Simulation summary

Crystal & Space group & Case & Functional & Remark & Result \\
\hline
HfO2 & Pca21 & Sc on Hf's site, charge +1, spin 1, about C1 symmetry, nucleus: O with 3 Hf at 2.06 to 2.16 Å, 2.67 Å from the atom with the most spin & HSE & a lower, rearranged state exists; the electron may be partly the host's own & ¹⁷O HFC principal value Aii (lowest in magnitude) 0.79 MHz; oxygen-17 hyperfine interaction tensor eigenvalue with the middle absolute value 1.37 MHz; ¹⁷O HFC principal value Aii (greatest in magnitude) -9.87 MHz; core correction A1c to the ¹⁷O Fermi-contact hyperfine coupling 3.04 MHz \\
quartz (silicon(IV) oxide) & P3221 & C_O–Na_i complex, charge 0, spin 1/2, about C1 symmetry, nucleus: C with 3 Si at 1.82 to 1.85 Å, part of the defect and with the most spin & HSE & - & smallest-magnitude principal component of the carbon-13 HFC tensor -5.63 MHz; intermediate-magnitude principal value of the ¹³C hyperfine tensor -5.82 MHz; largest-magnitude principal value of the ¹³C hyperfine tensor 200 MHz; core-polarization contribution to the ¹³C isotropic hyperfine coupling constant -78.0 MHz \\